[rev-vdW-DF2] W2V2Se3Te5 [P3m1], magnetic ordering: ferromagnetic: magnetic moment = 0.13 μ_B/atom
[GGA-PBE] SnGeSi [Cm], -0.8% (001) biaxial strain: V/N = 26.0 A^3/atom
[GGA-PBEsol] Sn2GeSiSe8 [Cmm2]: DOS within ~0.4 eV of E_F = 0.429 states/eV per atom
[PW91] cubic LiNbO3: computed band gap = 1.75 eV [experiment: LiNbO3 (trigonal, R3c): band gap 4.2 eV (single crystal)]